Task: estimate the RPBE ΔSCF on r2SCAN+rVV10 geometries result for a C atom (bonded to H and 2 C, and to Pt of the surface; one of 3 alike) of intact adsorbed pyridine on bare Pt(111) (coverage 0.94 per nm²) (remark: not checked against measurements).
Answer: core-level C 1s binding-energy shift (relative to C bonded to H and 2 C in gaseous pyridine, a mean over 3 such atoms, after adding the adsorbate-free surface's work function) -0.84 eV

Q: What does HSE06 hybrid DFT give for a Ni-on-B substitution in boron nitride (F-43m) (charge 0, spin 3/2, about Td symmetry, nucleus: B with 4 N at 1.56 Å, 3.61 Å from the atom with the most spin, mean of 6 alike)?
A: The quadrupole coupling eQVzz/h of ¹¹B is -0.04 MHz and the net spin on the atom (in its Voronoi cell) is 0.000 electrons.

Q: What does r2SCAN on HSE06 geometries give for F on C's site next to Ti on Si's site in 4H-SiC (P63mc) (4H polytype, charge 0, spin 1/2, on the hexagonal site of Si and the quasi-cubic site of C, about Cs symmetry, nucleus: F with 1 Si at 1.62 Å and 1 Ti at 2.02 Å, part of the defect, 2.02 Å from the atom with the most spin)?
A: The net spin on the atom (in its Voronoi cell) is 0.060 electrons.

Task: estimate the RPBE ΔSCF on r2SCAN+rVV10 geometries result for a Cl atom (bonded to 3 Co of the surface; one of 2 alike) of reacted AlMeCl2 (split into CH3Al (on Co) and 2 × Cl (on Co)) on pristine Co(0001) (coverage 1.19 per nm²) (remark: not checked against measurements; other products may be lower).
Answer: core-level Cl 2p3/2 binding-energy shift (relative to Cl bonded to Al in gaseous AlMeCl2, after adding the adsorbate-free surface's work function) -2.28 eV